We ran r²SCAN on the 4H polytype of SiC (P6₃mc) with bismuth substituted for 2.08% of its silicon atoms (1.0×10²¹ dopants per cm³) (r2SCAN cell dimensions of the dopant-free crystal, periodic neutral dopants, k site 4-fold coordinated by C, local point group 3m, spin-orbit effects excluded) (remark: not checked against measurements; another form is close in energy, and other methods may prefer it; its carriers are neither clearly free nor bound) and found that its mean energy of the majority-spin Bi s level in the conduction band (above the valence band edge) is 2.57 eV, its bottom of the majority-spin Bi s level in the conduction band (above the valence band edge) is 2.08 eV, its top of the majority-spin Bi s level in the conduction band (above the valence band edge) is 2.79 eV, its filling of the majority-spin Bi s level in the conduction band is 55 % and its share on Bi of the majority-spin Bi s level in the conduction band is 30 %.
We ran HSE06 (partly with r2SCAN force constants) + T-matrix and Boltzmann transport on an I(C) center in zincblende silicon carbide (defect charge +3, concentration 1e20 cm⁻³, carrier-phonon scattering not included) (remark: the same calculation in r2SCAN missed its lab check on dopants that give free carriers; may not be converged in the phonon mesh; from a small supercell, whose images affect the defect strongly) and found that its lattice thermal conductivity at 300 K with defect scattering from the mass difference only is 194 W m⁻¹ K⁻¹.
When a neutral Al atom on Ga's site in unpassivated clean GaAs(110) surface (cell cross-section 1.35 nm² parallel to the surface) is calculated with r2SCAN+rVV10, the mean Al–host bond length with Al in the top atomic layer is 2.42 angstrom, the bond length averaged over all bonds from a second-atomic-layer Al atom to the host lattice is 2.46 angstrom, the mean Al–host bond length with Al two atomic layers below the topmost layer is 2.45 angstrom, the mean length of the Al atom's bonds to the host (in the fourth atomic layer) is 2.45 Å and the d_avg of the Al–host bonds with Al in atomic layer 6 is 2.45 angstrom.
We ran r2SCAN+rVV10//rev-vdW-DF2 on N2O* → NO* + N* on ethylbenzene-precovered Ru(0001) (1.3 molecules/nm²) (1.59 nm² cell, PhEt: ethylbenzene) (remark: the same calculation in rev-vdW-DF2 missed its lab check on clean surfaces' barriers) and found that its forward activation barrier from the adsorbed reactant is 0.14 eV, its reverse barrier height, Eb,rev, from products at infinite separation on the surface is 2.37 eV and its apparent activation energy relative to the gas-phase reactant is -1.53 eV.
When monoclinic Ga2O3 (β phase, C2/m) with a substitutional Ta density of 6.3×10²⁰/cm³ (1.67% of the Ga lattice sites) (periodic array of neutral dopants, site beside 6 O, at the undoped r2SCAN lattice) is calculated with r²SCAN (remark: the same calculation in HSE06 missed its lab check), the SOC-induced change in the optical effective mass (undoped host, rigid-band approximation, same electron concentration) is 0.0 %.
We ran PBE0-D3(BJ) on the gas-phase reaction Si(NMe2)(OMe)3 → Si(OMe)3 + NMe2 and found that its d(Si-N) to the leaving ligand in the reactant is 1.698 angstrom, its overall Wiberg-Mayer bond order between the leaving ligand and the rest of the complex is 0.84, its compliance-based force constant of the bond that breaks is 461 N/m, its sum of Bader atomic charges over the leaving ligand in the reactant is -0.77 e and its electronic dissociation energy to frozen fragments is 426 kJ mol⁻¹.
We ran optB88-vdW//r2SCAN+rVV10 on an inhibitor layer of benzotriazole (bound by benzotriazole + OH* → C6H4N3* + H2O) on a-HfO2 slab with 6.7 surface OH per nm² (cell footprint 1.19 nm²) (remark: r2SCAN+rVV10 missed its lab check on layers' densities and losses; one patch of a glass that a learned potential made) and found that its full-layer coverage, until sites run out or further molecules gain over 0.5 eV less than the first is 4.2 molecules per nm².
When an Al(i) center in gallium arsenide (GaAs) (atoms exchanged with reservoirs of the pure elements) is calculated with r2SCAN with HSE06 band edges (remark: a lower state may be missing; the guest may have taken a host atom's site; not checked against measurements), the defect formation energy E^f for a mid-gap Fermi level is 2.29 eV and the q minimizing the formation energy E_f(q) at EF = Eg/2 above the VBM is 1 e.
When the band of the antisymmetric C-H stretch of CH3 bonded to N (the higher in wavenumber of 2 such; 6 modes per cell) at the reacting site after the step O-H* + SiMe2(NMe2)2 → O-SiMe(NMe2)2* + CH4 on α-cristobalite SiO2(101) with 4.9 single silanols per nm² (1.6 nm² cell) is calculated with GGA-PBEsol (remark: not checked against measurements; the product may have lower forms), the infrared band strength per cell for out-of-plane polarisation is 19 km/mol.
We ran GGA-PBEsol on an isolated Cu adatom on a monolayer of Ni grown pseudomorphically on Cu(111) (remark: not checked against measurements; the added element's arrangement is assumed) and found that its minimum activation energy for surface diffusion by hopping is 0.064 eV.
We ran LAK on r2SCAN geometries on an O atom (bonded to 3 Ga and 1 Zn; to 2 Ga and 1 Zn without the defect; 2.76 Å from the defect) at interstitial H (charge -1; as H on metal; nearest metals Zn at 1.7 Å, Zn at 1.7 Å, Zn at 2.4 Å, Zn at 3.1 Å and In at 3.1 Å) in amorphous In-Ga-Zn oxide (In:Ga:Zn = 1:3:2) (remark: such values missed their lab check; a learned potential made the glass; usually not the lowest form at this charge) and found that its C_Q(¹⁷O) is 2.84 MHz.
When the first intermediate in the aqueous oxidation of the Si-Si bond of SiH2F-SiH3 (a cluster model of silicon) by HO2⁻ (3 further explicit waters, etchant at 1 mol/L, multistep oxidation; at this point: adduct) is calculated with B3LYP-D4/C-PCM, the length of the Si–Si bond to the leaving group is 2.355 angstrom, the length of the new Si-O bond is 2.059 angstrom and the angle θ between the newly formed bond and the bond to the leaving group (LG) is 89 °.
When the gas-phase dissociative ionization e⁻ + HfCl3(OMe) → HfCl3⁺ + OCH3 + 2 e⁻ is calculated with CCSD(T)//ωB97X-D3(BJ) (remark: not checked against measurements), the 0 K thermochemical threshold energy is 13.25 eV.
When oxygen vacancy in amorphous In2O3 (averaged over 12 O sites, each coordinated by 4 In) is calculated with HSE (remark: a learned potential made the glass; not checked against measurements; the RPA puts such levels lower in energy; leaves out sites that trap nothing; some of its traps are shallow in r2SCAN, and may ionise in a larger cell), the +2/0 transition level below the conduction band, with both charges kept at one site is -0.43 eV.
When the reaction SiClOC(CH3)(CHC(CH3)(O))* → acac* + SiCl* on Co/Si-terminated CoSi(100) (acac: acetylacetonate) is calculated with r2SCAN+rVV10//rev-vdW-DF2 (remark: not checked against measurements; the slab's lower magnetic state isn't used), the reaction energy at infinite separation of the adsorbed species is 0.42 eV.
We ran LAK on r2SCAN geometries on an In atom (neighbours O at 2.11, 2.12, 2.16, 2.19, 2.21 and 2.24 Å; nearest metal In at 3.13 Å; 4.6 Å from the defect) at an O vacancy (charge +1; the missing O was bonded to 2 In and 1 Ga; nearest metals Ga at 1.7 Å, In at 2.2 Å, In at 2.4 Å, Ga at 3.2 Å and Zn at 3.4 Å) in amorphous 3:1:2 indium-gallium-zinc oxide (remark: not checked against measurements; a learned potential made the glass; it may ionize in a larger cell; the isotropic part lacks core polarization; this form is never the stable one in HSE06) and found that its ¹¹⁵In Fermi contact hyperfine coupling is 65.2 MHz, its A_min(¹¹⁵In) (hyperfine principal value of smallest magnitude) is 60.9 MHz, its ¹¹⁵In hyperfine coupling tensor principal component (intermediate in magnitude) is 61.4 MHz and its principal hyperfine parameter Aii of ¹¹⁵In (largest in magnitude) is 73.4 MHz.
We ran transition-state theory on optB88-vdW//r2SCAN+rVV10 (no better than guessing on published processes) on the initial uptake of dichlorobis(cyclopentadienyl)hafnium after the inhibitor (dimethylamino)trimethylsilane (100 Pa; a layer with a one-molecule gap in each cell wherever it stays) on clean W(110) compared with amorphous SiO2 with an OH density of 4.1 nm⁻² (precursor partial pressure 10 Pa) (remark: r2SCAN+rVV10 missed its lab check on sticking probabilities; first steps on ideal surfaces, not a film's selectivity; one patch of a glass that a learned potential made; the reference surface relaxed to a lower form; the slab has a lower form; this approach missed its lab check on selectivity; uptake on SiO2 may be too high; uptake on W(110) may be too high) and found that its log10 of the uptake rate ratio of W(110) to SiO2 at 150 °C is 11.3.
When tetrakis(dimethylamido)molybdenum adsorbed on a full inhibitor layer of acetylacetone (enol) (bound by Hacac + NH2* → C5H7O2* + NH3; 3.4 per nm²), less one molecule per cell, on non-crystalline Si3N4 with 4.3 surface NH2 and 4.3 surface NH per square nanometer (1.16 nm² supercell, gas pressure 10 Pa) is calculated with transition-state theory on HSE06-D3(BJ)//r2SCAN+rVV10 (remark: not checked against measurements; one patch of a glass that a learned potential made; the slab has a lower form; with estimated vibrations), the log10 θ_mol,eq (fractional, non-reactive) at 250 °C is -10.6.
When an O atom (bonded to 3 Al at 1.76 to 2.08 Å; 4.8 Å from the defect's centre; 3.5 Å into the amorphous Al2O3 from the interface) at an O vacancy (charge 0; 5.4 Å into the amorphous Al2O3 from the interface) in a stack of amorphous Al2O3 on the (-201) surface of β-Ga2O3 is calculated with r2SCAN ΔSCF on HSE06 geometries (remark: atoms' shifts narrowly missed their lab check; one small model of the interface; the glass has partly ordered), the EB(O 1s, with defect) − EB(O 1s, same atom without defect) is -0.07 eV.
When the aqueous cleavage of the Ti-O bond of Ti(OH)2F-OTi(OH)3 (a cluster model of TiO2) by HF2⁻ (3 further explicit waters, etchant at 1 mol/L, a path on which the metal first binds the new group) is calculated with B3LYP-D4/C-PCM (remark: this method missed its lab check; the metal has fewer neighbors than in many solids, so may react far more easily than its film; the metal may hold too few waters; ωB97M-V's barriers on metals are below measured ones; forms with a further bridge, which can be much lower, were left out), the free energy rise between the two structures that determine the ωB97M-V barrier (25 °C) is 55.0 kJ mol⁻¹.
When the gas-phase reaction Ba(tfac)2 → Ba(tfac) + tfac (tfac: trifluoroacetylacetonato) is calculated with a collision-limit estimate on r2SCAN-D4//PBE0-D3(BJ) (remark: not checked against measurements), the log10 of an upper bound on the high-pressure rate constant in s⁻¹ at 200 °C is -31.6, the log10 of an upper bound on the high-pressure rate constant in s⁻¹ at 300 °C is -22.5 and the log10 of an upper bound on the high-pressure rate constant in s⁻¹ at 400 °C is -16.2.
When the appearance of H⁺ from gaseous SnHI under electron impact (co-products: SnI + 2 e⁻) is calculated with B2GP-PLYP-D3(BJ)//ωB97X-D3(BJ) (remark: not checked against measurements), the 0 K thermochemical threshold energy is 15.95 eV.
When the reaction dmap* → CH3N(CH2)CH2CH(CH3)O* + H* on Ni-terminated δ-Ni2Si(100) (axes b < a < c) (dmap: 1-dimethylamino-2-propoxide) is calculated with RPBE//rev-vdW-DF2 (remark: not checked against measurements), the reaction energy at infinite separation of the adsorbed species is 0.53 eV.
When wurtzite AlN co-doped with Ca (8.33% of cation sites) and Hf (8.33% of cation sites) (film orientation (0001), +1% biaxial strain, Al40Ca4Hf4N48 simulation cell, one quasi-random structure) is calculated with DFT-LDA (remark: not checked against measurements), the a-axis lattice constant is 3.217 angstrom and the unit-cell edge c is 4.954 angstrom.